First-principles data

IrRhCdGa [#216] / PET-OMAD-S (machine-learned potential) / bulk modulus 196 GPa
ScWO<sub>4</sub> [#65] / PET-OMat-S (machine-learned potential) (remark: doubtful: it relaxed to a cell whose proportions differ from the given one's by over 8%) / bulk modulus 191 GPa
MgTiRhAl [#216] / r2SCAN / bulk modulus 141 GPa
ScRuNiZn [#47] / PBEsol / bulk modulus 161 GPa
NbAl [#11] / PET-OMAD-S (machine-learned potential) / bulk modulus 138 GPa
LaInTe<sub>2</sub> [#38] / LDA / bulk modulus 58 GPa
Zr<sub>4</sub>NiSn [#97] / MACE-MPA-0 (machine-learned potential) / bulk modulus 109 GPa
SrSe [P63/mmc] / PET-OMAD-S (machine-learned potential) / bulk modulus 44 GPa [experimental value: SrSe (Fm-3m): bulk modulus = 45 GPa]